First-principles data

Nb3V in Cmcm, No. 63 / r2SCAN meta-GGA / Nb 4d orbital occupancy per atom 4.3 / DOS-weighted average of E − EF over occupied Nb 4d states -1.77 eV / V 3d orbital occupancy per atom 3.8 / DOS-weighted average of E − EF over occupied V 3d states -1.42 eV